SnMoAs22Te12Se24 (space group P1)
functional: r²SCAN+rVV10
ρ: 5.61 g/cm³
energy above the convex hull of competing phases: 24 meV atom⁻¹
cohesive energy of the solid: 2.98 eV atom⁻¹